DFT results

r2SCAN-D4//ωB97X-D3(BJ) predicts that the gas-phase dissociative ionization e⁻ + TaF4Cl → TaF4 + Cl⁺ + 2 e⁻ (remark: not checked against measurements) has a minimum energy thermochemically required for the reaction at 0 K of 17.42 eV.
transition-state theory on optB88-vdW//r2SCAN+rVV10 gives isopropoxodimethylaluminium adsorbed on a full inhibitor layer of bis(dimethylamino)dimethylsilane (bound by SiMe2(NMe2)2 → SiC6H17N2* + ½ H2; 1.9 per nm²) on bare Ru(0001) (1.57 nm² cell) (remark: not checked against measurements; with estimated vibrations) an Arrhenius activation energy E_a,des for desorption of the intact molecule, T = 250 °C of 1.27 eV, a common logarithm of k_des in s⁻¹ for the molecularly adsorbed species leaving intact at 150 °C of 4.5, a common logarithm of k_des in s⁻¹ for the molecularly adsorbed species leaving intact at 250 °C of 7.4 and a common logarithm of k_des in s⁻¹ for the molecularly adsorbed species leaving intact at 350 °C of 9.4.
HISS predicts that a Pt-for-Hf substitution (PtHf) in hafnium zirconate (Pc, no. 7) (M_tot = 0 μ_B at q = -2, M_tot = 1 μ_B at q = -3, metastable state at q = -2) (remark: it has rearranged away from the named sites; one charge is never the lowest (negative U); such barriers missed their lab check, and real ones can be far lower) has a classical electron-capture energy barrier from the crossing of the configuration-coordinate curves, initial charge -2 of 0.01 eV and a non-radiative electron-capture barrier by Marcus theory, starting from charge state -2 of 0.01 eV.
LAK on r2SCAN geometries predicts that an O atom (bonded to 2 In and 1 Ga; 2.86 Å from the defect) at an O vacancy holding one H (charge -1; as H on metal; the missing O was bonded to 2 In and 1 Ga; nearest metals Ga at 1.9 Å, In at 2.0 Å, In at 3.1 Å, Zn at 3.1 Å and In at 3.8 Å) in low-density non-crystalline InGaZnO4 (mass density 4.75 g/cm³) (remark: such values missed their lab check; a learned potential made the glass; it may ionize in a larger cell; metals trap two of the electrons, and in HSE06 such forms are almost never as stable as charge +1) has a C_Q(¹⁷O) of 4.82 MHz.